Calculated properties

We ran r²SCAN on SrCuRuO6 (space group C2) and found that its net spin moment is 0.11 μB/atom.
We ran r²SCAN on Sc2NiP (space group No. 11) and found that its net spin moment is 0.00 μB/atom.
When TlCr3O8 (space group No. 147) is calculated with r2SCAN+U, the net spin moment is 0.25 μB/atom.
We ran r2SCAN+U on RbUCl4 (space group No. 15) and found that its net spin moment is 0.50 μB/atom.
When Fe4Ni3Pt (space group No. 51) is calculated with r²SCAN, the net spin moment is 1.76 μB/atom.
When Zn2FeSbO6 (space group No. 11) is calculated with r2SCAN+U, the net spin moment is 0.00 μB/atom.
We ran r2SCAN+U on Na5Co3F14 (space group No. 14) and found that its net spin moment is 0.18 μB/atom. Experimentally, Na5Co3F14 (chiolite, P4/mnc) has a saturation moment per atom of 0.141 μB (4.2 K).
We ran r2SCAN+rVV10 on K4MnNp3Te8 (space group No. 166) and found that its net spin moment is 1.00 μB/atom.
When ScHf2NbCo8 (space group No. 160) is calculated with r²SCAN, the net spin moment is 0.71 μB/atom.
We ran r2SCAN+U on Bi5CoFe4O15 (space group No. 1) and found that its net spin moment is 0.04 μB/atom.
When Ca2La2CuTi3O12 (space group No. 123) is calculated with r2SCAN+U, the net spin moment is 0.00 μB/atom.
We ran r²SCAN on Ba5Ga2Sb (space group No. 140) and found that its net spin moment is 0.28 μB/atom.